{"compound": "amorphous SiO₂ surface with an OH density of 4.1 nm⁻²", "system": "reaction O-H* + MoO2Cl2 → O-MoO2Cl* + HCl at a full inhibitor layer of (dimethylamino)dimethyl(3,3,3-trifluoropropyl)silane (bound by SiMe2(C2H4CF3)(NMe2) + H* → SiC5H10F3* + C2H7N; 2.1 per nm²), 10 Pa gas pressure, 1.45 nm² cell", "method": "transition-state theory on HSE06-D3(BJ)//r²SCAN+rVV10", "remark": "not checked against measurements; an unconfirmed saddle; one patch of a glass that a learned potential made; the slab has a lower form; with estimated vibrations", "log10 of the net rate per site in s⁻¹ at 250 °C, for this reaction in the absence of competing ones": -4.2, "log10 of the net rate per site in s⁻¹ at 400 °C, for this reaction in the absence of competing ones": -3.5, "log10 of the net rate per site in s⁻¹ at 550 °C, for this reaction in the absence of competing ones": -3.0}
{"compound": "unpassivated a-HfO₂ slab without adsorbates", "system": "reaction [C6H5N]H* + Ru(EtCp)2 → [C6H5N]Ru(EtCp)* + EtCpH (Ru(EtCp)2 = bis(ethylcyclopentadienyl)ruthenium) at a full inhibitor layer of aniline (bound by aniline → C6H6N* + H*; 1.7 per nm²), 10 Pa gas pressure, 1.19 nm² cell", "method": "transition-state theory on rev-vdW-DF2//r²SCAN+rVV10", "remark": "not checked against measurements; crowded by its periodic images; one patch of a glass that a learned potential made; with estimated vibrations", "log10 of the net rate per site in s⁻¹ at 150 °C, for this reaction in the absence of competing ones": -29.4, "log10 of the net rate per site in s⁻¹ at 250 °C, for this reaction in the absence of competing ones": -23.9, "log10 of the net rate per site in s⁻¹ at 350 °C, for this reaction in the absence of competing ones": -20.1}
{"compound": "bare TiN(100) slab", "system": "reaction Ru(EtCp)(NC4H4) → C11H12NRu* + H* (by C-H scission, on the surface's metal atoms; Ru(EtCp)(NC4H4) = (ethylcyclopentadienyl)(pyrrolyl)ruthenium) at a full inhibitor layer of acetylacetone (enol) (bound by Hacac → C5H7O2* + ½ H2; 3.4 per nm²), 10 Pa gas pressure, 1.78 nm² cell", "method": "transition-state theory on r²SCAN+rVV10", "remark": "not checked against measurements; from a constrained structure, not a true saddle; its electronic state is in doubt; the final products' energy is unknown; with estimated vibrations", "log10 of the net rate per site in s⁻¹ at 150 °C, for this reaction in the absence of competing ones": -50.0, "log10 of the net rate per site in s⁻¹ at 250 °C, for this reaction in the absence of competing ones": -40.7, "log10 of the net rate per site in s⁻¹ at 350 °C, for this reaction in the absence of competing ones": -34.3}
{"compound": "bare Ru(0001)", "system": "reaction Hf(MeCp)2Me(OMe) → C14H19HfO* + H* (by C-H scission; Hf(MeCp)2Me(OMe) = methoxo(methyl)bis(methylcyclopentadienyl)hafnium), 1.01 nm² cell, gas at 10 Pa", "method": "transition-state theory on optB88-vdW//r²SCAN+rVV10", "remark": "r2SCAN+rVV10 missed its lab check on sticking probabilities; crowded by its periodic images; other bonds change too; the adsorbed molecule has a nearly broken bond", "log10 of the net rate per site in s⁻¹ at 150 °C, for this reaction in the absence of competing ones": 4.1, "log10 of the net rate per site in s⁻¹ at 250 °C, for this reaction in the absence of competing ones": 4.1, "log10 of the net rate per site in s⁻¹ at 350 °C, for this reaction in the absence of competing ones": 4.0, "log10 of the net rate per site in s⁻¹ at 450 °C, for this reaction in the absence of competing ones": 4.0}
{"compound": "pristine Cu(111)", "system": "reaction Ru(tmm)(CO)3 → Ru(tmm)(CO)2* + CO* (Ru(tmm)(CO)3 = tricarbonyl(trimethylenemethane)ruthenium) at a full inhibitor layer of imidazole (bound by imidazole → C3H3N2* + ½ H2; 6.1 per nm²), 10 Pa gas pressure, 1.48 nm² cell", "method": "transition-state theory on rev-vdW-DF2//r²SCAN+rVV10", "remark": "not checked against measurements; a higher saddle may lie on the way; a product has no bond to the surface, and might desorb; a surface atom is drawn up, over an unknown barrier; from a constrained structure, not a true saddle; the product can fall back, so it assumes a further step that takes 1 s; with estimated vibrations", "log10 of the net rate per site in s⁻¹ at 150 °C, for this reaction in the absence of competing ones": -29.4, "log10 of the net rate per site in s⁻¹ at 250 °C, for this reaction in the absence of competing ones": -26.3, "log10 of the net rate per site in s⁻¹ at 350 °C, for this reaction in the absence of competing ones": -24.2}
{"compound": "a-Si₃N₄ with 4.3 NH₂/nm² and 4.3 NH/nm²", "system": "reaction N-H* + HfCl4 → N-HfCl3* + HCl at a full inhibitor layer of (3-aminopropyl)triethoxysilane (bound by APTES → SiC9H22NO3* + H*; 1.7 per nm²), 10 Pa gas pressure, 1.16 nm² cell", "method": "transition-state theory on r²SCAN+rVV10", "remark": "not checked against measurements; its edge-sharing tetrahedra may be unusually reactive; one patch of a glass that a learned potential made; other bonds change too; the reference layer relaxed to a lower form; the slab has a lower form; with estimated vibrations", "log10 of the net rate per site in s⁻¹ at 150 °C, for this reaction in the absence of competing ones": -5.7, "log10 of the net rate per site in s⁻¹ at 250 °C, for this reaction in the absence of competing ones": -1.8, "log10 of the net rate per site in s⁻¹ at 350 °C, for this reaction in the absence of competing ones": 0.8}
{"compound": "pristine W(110)", "system": "reaction Ru(tmm)(CO)3 → Ru(tmm)(CO)2* + CO* (Ru(tmm)(CO)3 = tricarbonyl(trimethylenemethane)ruthenium) at a full inhibitor layer of butanal (bound by butanal → C4H7O* + ½ H2; 4.0 per nm²), less one molecule per cell,, 10 Pa gas pressure, 1.48 nm² cell", "method": "transition-state theory on r²SCAN+rVV10", "remark": "not checked against measurements; from a constrained structure, not a true saddle; the inhibitors move aside, over an unknown barrier; the rate leaves out the wait in a deeper state, so may be far too fast; the top may be a constrained point on the way into the layer; the top may be too high; with estimated vibrations", "log10 of the net rate per site in s⁻¹ at 150 °C, for this reaction in the absence of competing ones": -0.7, "log10 of the net rate per site in s⁻¹ at 250 °C, for this reaction in the absence of competing ones": -1.2, "log10 of the net rate per site in s⁻¹ at 350 °C, for this reaction in the absence of competing ones": -1.4}
{"compound": "Si(100)-(2×1) with one Si–NH₂ and one Si–H per dimer and all Si–NH₂ sites along the same edge of the row", "system": "reaction N-H* + RuCp2 → N-Ru(C5H5)* + CpH (RuCp2 = bis(cyclopentadienyl)ruthenium), 10 Pa gas pressure, 1.18 nm² cell", "method": "transition-state theory on rev-vdW-DF2//r²SCAN+rVV10", "remark": "this method missed its lab check on sticking probabilities; a higher saddle may lie on the way; an upper limit; with estimated vibrations", "log10 of the net rate per site in s⁻¹ at 150 °C, for this reaction in the absence of competing ones": -17.4, "log10 of the net rate per site in s⁻¹ at 250 °C, for this reaction in the absence of competing ones": -13.9, "log10 of the net rate per site in s⁻¹ at 350 °C, for this reaction in the absence of competing ones": -11.5, "log10 of the net rate per site in s⁻¹ at 450 °C, for this reaction in the absence of competing ones": -9.8}